Computed values

NaInPo2 [I4/mcm]
functional: r²SCAN+rVV10
atomic volume: 33 Å³/atom

CaYCr2O8 [F222]
functional: r²SCAN+U
atomic volume: 13 Å³/atom

Y5Pt2In4 [Pbam]
functional: r²SCAN
atomic volume: 24 Å³/atom

AgTeCl5 [Cc]
functional: r²SCAN+rVV10
atomic volume: 28 Å³/atom

NiIr5 [Cm]
functional: r²SCAN
atomic volume: 14 Å³/atom

Pd5Ag2Sb [I4/mmm]
functional: r²SCAN
atomic volume: 16 Å³/atom

La2PtCuSn4 [Amm2]
functional: r²SCAN
atomic volume: 25 Å³/atom

Pd3CuGa [Cmcm]
functional: r²SCAN
atomic volume: 14 Å³/atom

Ti4PdC2 [Cmcm]
functional: r²SCAN
atomic volume: 13 Å³/atom

CdH2SCl2 [Cmc21]
functional: r²SCAN+rVV10
atomic volume: 19 Å³/atom

LaMgRh4 [F-43m]
functional: r²SCAN
atomic volume: 18 Å³/atom

Y2TaNbGe2 [P-4m2]
functional: r²SCAN
atomic volume: 21 Å³/atom

NiCu14Sn [Amm2]
functional: r²SCAN
atomic volume: 12 Å³/atom

Li2Ni3RhO8 [C2/m]
functional: r²SCAN+U
atomic volume: 10 Å³/atom

La6CoAu2 [P21/c]
functional: r²SCAN
atomic volume: 31 Å³/atom

Hf4GeAs [P4/mcc]
functional: r²SCAN
atomic volume: 19 Å³/atom